DFT results

orthorhombic Fe2Rh (space group Pmma)
functional: r2SCAN meta-GGA
maximum local magnetic moment: 3.29 Bohr magnetons
magnetization: 2.12 T
magnitude of the spin polarisation P at the Fermi energy: 15 %
ferromagnetic stabilization energy relative to the lowest competing magnetic order: 72 meV per magnetic atom

hexagonal Zr2Fe3Os (space group P63/mmc)
functional: r2SCAN+rVV10
remark: the magnetic order is undecided
maximum local magnetic moment: 2.56 Bohr magnetons
magnetization: 0.78 T
magnitude of the spin polarisation P at the Fermi energy: 26 %
ferromagnetic stabilization energy relative to the lowest competing magnetic order: 1 meV per magnetic atom

orthorhombic YWO4 (space group Cmmm)
functional: r2SCAN+U
maximum local magnetic moment: 0.44 Bohr magnetons
magnetization: 0.00 T
ferromagnetic stabilization energy relative to the lowest competing magnetic order: -1 meV per magnetic atom

NbCr2C2 (space group P63/mmc)
functional: r2SCAN meta-GGA
maximum local magnetic moment: 2.14 Bohr magnetons
magnetization: 0.00 T
magnitude of the spin polarisation P at the Fermi energy: 0.00 %
ferromagnetic stabilization energy relative to the lowest competing magnetic order: -170.7 meV per magnetic atom

triclinic Al2NbVTe6 (space group P1)
functional: r2SCAN+rVV10
maximum local magnetic moment: 2.46 Bohr magnetons
magnetization: 0.03 T
magnitude of the spin polarisation P at the Fermi energy: 10 %
ferromagnetic stabilization energy relative to the lowest competing magnetic order: -7 meV per magnetic atom

rhombohedral Mn2Cu3Ga (space group R-3m)
functional: r2SCAN meta-GGA
maximum local magnetic moment: 4.11 Bohr magnetons
magnetization: 0.00 T
magnitude of the spin polarisation P at the Fermi energy: 0.00 %
ferromagnetic stabilization energy relative to the lowest competing magnetic order: -209 meV per magnetic atom

UNb3 (space group P2/m)
functional: r2SCAN meta-GGA
remark: the magnetic order is undecided
maximum local magnetic moment: 0.37 Bohr magnetons
magnetization: 0.03 T
magnitude of the spin polarisation P at the Fermi energy: 5 %
ferromagnetic stabilization energy relative to the lowest competing magnetic order: 0.0 meV per magnetic atom

orthorhombic LiMn4Pt3 (space group Pmmm)
functional: r2SCAN meta-GGA
maximum local magnetic moment: 3.98 Bohr magnetons
magnetization: 0.00 T
magnitude of the spin polarisation P at the Fermi energy: 0.00 %
ferromagnetic stabilization energy relative to the lowest competing magnetic order: -137 meV per magnetic atom